First-principles data

We ran HSE06 on an O vacancy in the near-interface region of crystalline monoclinic HfO2(001) on amorphous SiO2 (6.0 Å into the amorphous SiO2 from interface 1, total charge 0, reaction: Si-Si + H2O → Si-OH + H-Si) (remark: one path at one site in one model; may include a change elsewhere in the stack; not checked against measurements) and found that its E_IS − E(site⁰) − E(H2O, gas) is -0.02 eV, its ΔE_TS vs. neutral site + H2O(g) is 1.88 eV and its final-state energy on the reaction path, measured from the unreacted neutral site and isolated H2O is -0.55 eV.

When an oxygen vacancy close to the Si(001)–SiO2 interface in structural model 2 (1.4 Å into the Si from interface 1, total charge 0, reaction: Si-Si + H2O → Si-OH + H-Si) is calculated with r2SCAN (remark: one path at one site in one model; may include a change elsewhere in the stack; not checked against measurements), the E_IS − E(site⁰) − E(H2O, gas) is -0.19 eV, the ΔE_TS vs. neutral site + H2O(g) is 1.10 eV and the final-state energy on the reaction path, measured from the unreacted neutral site and isolated H2O is -0.26 eV.

When V_O near the orthorhombic Hf0.5Zr0.5O2(100)/amorphous SiO2 interface (1.8 Å into the amorphous SiO2 from interface 1, total charge 0, reaction: Si-Si + H2O → Si-OH + H-Si) is calculated with RPBE (remark: one path at one site in one model; the bonds that change differ from those named; not checked against measurements), the E_IS − E(site⁰) − E(H2O, gas) is 0.04 eV, the ΔE_TS vs. neutral site + H2O(g) is 2.26 eV and the final-state energy on the reaction path, measured from the unreacted neutral site and isolated H2O is 0.81 eV.

We ran r2SCAN on a regular Si-O bond near the interface of HfO2/SiO2 on Si(001) (1.7 Å into the amorphous SiO2 from interface 1, the upper (001) face of Si against SiO2, total charge 0, reaction: among the atoms of Si-O + H2O, a step that breaks Hf-O and O-H and forms O-H and Si-O) (remark: one path at one site in one model; not checked against measurements) and found that its E_IS − E(site⁰) − E(H2O, gas) is -1.64 eV and its final-state energy on the reaction path, measured from the unreacted neutral site and isolated H2O is 0.75 eV.

We ran HISS on regular Zn-O bond near the a-SiO2/a-InGaZnO4 interface (0.6 Å into the amorphous SiO2 from interface 1, total charge 0, reaction: Zn-O + H2O → Zn-OH + H-O) (remark: one path at one site in one model; the bonds that change differ from those named; not checked against measurements) and found that its E_IS − E(site⁰) − E(H2O, gas) is -0.19 eV, its ΔE_TS vs. neutral site + H2O(g) is 1.89 eV and its final-state energy on the reaction path, measured from the unreacted neutral site and isolated H2O is 1.56 eV.